First-principles data

| compound | symmetry | system | functional | enthalpy of formation [eV/atom] | expt. |
|---|---|---|---|---|---|
| CaNiSn3 | I4mm | - | r²SCAN | -0.36 | - |
| La2TaNbO2N4 | Pmn2_1 | - | HSE | -2.02 | - |
| PdH | R3m | - | r²SCAN | -0.07 | - |
| thortveitite-type Sc2Si2O7 | - | - | r²SCAN | -3.44 | - |
| AgBiO2 | R-3m | - | optB86b-vdW | -0.81 | - |
| ErCl3 | I4/m | - | r²SCAN+rVV10 | -2.66 | ErCl3 (C2/m): formation enthalpy -998.7 kJ/mol (298 K) |
| Cs4Cu2Cd5S8 | C2 | - | r²SCAN | -0.94 | - |
| Cu2HfSe3 | C2/m | - | HSE | -0.91 | - |
| Rb2WO2F4 | P21/m | - | r²SCAN | -2.89 | - |
| CaY6Bi2MgSe6 | Fm-3m | - | r²SCAN+rVV10 | -1.69 | - |
| CaCuOI2 | C2/m | no spin | r²SCAN+rVV10 | -1.23 | - |
| CsYTe2 | R-3m | - | HSE | -1.61 | - |